Calculated properties

AlAsGa2N2 [Pm, No. 6]; DFT-PBEsol; energy relative to the composition-weighted average of Ga2AlN3 and Ga2AlAs3 in their Pm forms: 313.9 meV atom⁻¹